Fm-3m Pt(110) on a F-43m ZnS(110) substrate / r²SCAN+rVV10 (remark: this method failed a lab check: work of separation) / W_sep 1.92 J/m²
brannerite-type CdV2O6 / DFT-r2SCAN / bulk modulus 84 GPa
Fm-3m Cu(110) on a P-4m2 InGaAs2(100) [zincblende (110)] substrate / r²SCAN+rVV10 (remark: this method failed a lab check: work of separation) / W_sep 1.73 J/m²
Fm-3m Al(111) on a Fm-3m Rh(111) substrate, lattice match 4 / r²SCAN+rVV10 / W_sep 5.47 J/m² / shortest distance across the interface 2.51 Å / contact potential Vc -1.12 eV
R3m MoS2(0001) on Pna21 MgGeN2(010) / r²SCAN+rVV10 with HSE06 band edges / ΔEv (film relative to the substrate) 0.979 eV / ΔEc (film relative to the substrate) -1.78 eV
C2/m NbAs2(20-1) on an I41/a HfGeO4(001) substrate / r²SCAN+rVV10 (remark: this method failed a lab check: work of separation) / W_sep 0.768 J/m²
Fm-3m Pt(110) on Pm-3m Ca3PN(110) / r²SCAN+rVV10 (remark: this method failed a lab check: work of separation) / W_sep 3.03 J/m²
Pnma CaH2(001) on a F-43m InP(100) substrate / r²SCAN+rVV10 / W_sep 1.16 J/m² / shortest distance across the interface 1.95 Å / interfacial dipole energy -1.64 eV
Fm-3m NdTe(100) on Fm-3m MgO(100) / r²SCAN+rVV10 with HSE06 band edges (remark: this method failed a lab check: a barrier's change between two metals on one substrate; 4f levels left out) / n-SBH 3.15 eV / p-SBH 3.54 eV
In0.1875Al0.6875Ga0.125As/InxAl1−xAs (x = 0.8125) interface, coherently strained to (001)-oriented InP / HSE06 + spin-orbit coupling / ΔEc (second layer relative to the first layer) -0.705 eV / ΔEv (first layer relative to the second layer) -0.246 eV / theoretical bandgap of the first layer 1.70 eV / theoretical bandgap of the second layer 0.751 eV
Fm-3m Ac(100) on an I-42m Cu2CdGeTe4(001) substrate / r²SCAN+rVV10 (remark: this method failed a lab check: work of separation) / W_sep 2.66 J/m²
Fm-3m Al(100) on a P3121 Te(10-10) substrate / r²SCAN+rVV10 / shortest distance across the interface 2.66 Å / interfacial dipole energy -0.275 eV